orthorhombic ordered Mg0.5Zn0.5O (Pmc2_1), Au_i, ordered structure, atoms exchanged with the bulk elements by rev-vdW-DF2 with HSE06 band edges (remark: a lower state may be missing; not checked against measurements) => most stable charge with Fermi level in mid gap 1 e
polar orthorhombic (Pca21) HfO2 with S on 3.12% of the anion sites, Hf32O62S2 cell at its equilibrium lattice parameters by r²SCAN+rVV10 => mean Bader charge of Hf 2.71 e, mean Bader charge of O -1.36 e, mean Bader charge of S -1.15 e
rutile tin dioxide (P4_2/mnm), (Sb_Sn–Zn_Sn) defect complex, charge 0, spin 1/2, about Cs symmetry, nucleus: Sb with 6 O at 1.94 to 2.03 Å, part of the defect, 4.99 Å from the atom with the most spin by PBEsol on HSE06 geometries (remark: the isotropic part lacks core polarization; in a test radical the isotropic part was over 25% off the all-electron value) => isotropic ¹²¹Sb hyperfine coupling a -5.05 MHz, axial ¹²¹Sb hyperfine coupling b (A∥ = a + 2b) 0.14 MHz
cubic Y2O3 (Ia-3), Al on Y's site next to a vacancy of O, charge +1, C1 symmetry, local vibrational mode: the only one, mainly a stretch of O-Al by r2SCAN (remark: its lab check passed, but had no case like this; may lie within the host's longitudinal optical band) => isotope shift of the harmonic wavenumber (¹⁸O in place of ¹⁶O at an O 1.83 Å from the defect's Al) -7.6 cm-1
gaseous Sn(NMe2)4, name: tetrakis(dimethylamido)tin (TDMASn) by G0W0@ωB97X-D3(BJ)//ωB97X-D3(BJ) (remark: not checked against measurements) => binding energy of occupied level 14 (counted from the highest, with levels of like energy grouped) 17.1 eV, binding energy of occupied level 15 (counted from the highest, with levels of like energy grouped) 19.8 eV, binding energy of occupied level 16 (counted from the highest, with levels of like energy grouped) 20.4 eV, binding energy of occupied level 17 (counted from the highest, with levels of like energy grouped) 22.7 eV, binding energy of occupied level 18 (counted from the highest, with levels of like energy grouped) 27.2 eV
polar orthorhombic Hf0.75Zr0.25O2 (space group 29) with cation-site Mg at 6.25% and compensating O vacancies on 3.12% of the O sublattice, stress-free, Hf23Zr7Mg2O62 SQS supercell, one configuration by PBEsol => mean static permittivity (at fixed strain) 22.8, static permittivity along the long axis a (at fixed strain) 20.0, static permittivity along b (at fixed strain) 24.0, static permittivity along the polar axis c (at fixed strain) 24.5
Cl substituted for Si at the (101) twin boundary in TiSi2 (C54 structure), solute loading 2.49 atoms nm⁻², a the shortest axis, c the longest by r²SCAN + Landauer transport (remark: this method missed its lab check on pure metals' clean boundaries; the solute hardly binds there; the solute's site lies off the boundary plane; may not be converged) => specific resistance added to the clean boundary's 0.178 fΩ m², specific resistance 1.16 fΩ m², mean electron reflection probability 42.7 %, Landauer conductance per area 0.3685 ×10¹⁵ S/m²
clean Al(111), ordered monolayer of the thiol C10H5F17S (R-SH → RS* + ½ H2, R = 1H,1H,2H,2H-perfluorodecyl), molecular coverage 2.42 nm⁻², 1 per periodic cell by optB88-vdW on rev-vdW-DF2 geometries (remark: not checked against measurements; noisy by about 0.05 eV) => work function of the uncoated surface 4.21 eV
In-Ga-Zn oxide (amorphous, 1:2:1 metal atomic ratio), O atom (bonded to 3 Ga; 3.61 Å from the defect) at an O vacancy holding one H (charge +1; as H on metal; the missing O was bonded to 1 In and 2 Zn; nearest metals Zn at 1.9 Å, In at 1.9 Å, Zn at 1.9 Å, Ga at 3.5 Å and Ga at 3.7 Å) by r2SCAN (remark: not checked against measurements; a learned potential made the glass; includes a lasting rearrangement of the glass; without the cell's charged background, about 0.2 eV higher per unit of positive charge; with the core hole its sign may differ) => initial-state O 1s binding-energy shift (relative to its element's mean in the defect-free film) 0.27 eV, initial-state O 1s binding-energy shift (relative to the same atom without the defect) 0.18 eV
a-GaZnO (Ga:Zn = 1:5), O atom (bonded to 1 Ga and 3 Zn; 2.77 Å from the defect) at an O vacancy holding two H (charge +2; as one H on metal and a hydroxyl; the missing O was bonded to 2 Ga and 1 Zn; nearest metals Ga at 1.7 Å, Zn at 2.0 Å, Ga at 2.9 Å, Zn at 3.0 Å and Ga at 3.3 Å) by LAK on r²SCAN geometries (remark: such values missed their lab check; a learned potential made the glass; the sign means little, as η is near 1) => quadrupole coupling C_Q of ¹⁷O -2.00 MHz
gaseous SiCl3(OH), name: trichloro(hydroxy)silane by G0W0@ωB97X-D3(BJ)//ωB97X-D3(BJ) => binding energy of occupied level 7 (counted from the highest, with levels of like energy grouped) 15.4 eV, binding energy of occupied level 8 (counted from the highest, with levels of like energy grouped) 15.4 eV, binding energy of occupied level 9 (counted from the highest, with levels of like energy grouped) 17.1 eV, binding energy of occupied level 10 (counted from the highest, with levels of like energy grouped) 19.8 eV
bare Ru(0001), ordered monolayer of the carboxylic acid C7H5F9O2 (R-COOH → RCOO* + ½ H2, R = 1H,1H,2H,2H-perfluorohexyl), 3.17 molecules per nm², 2 per cell by rev-vdW-DF2 (remark: this kind of calculation missed its lab check) => monolayer thickness (from the uncoated surface's top atom to the molecules', not counting H) 10.4 Å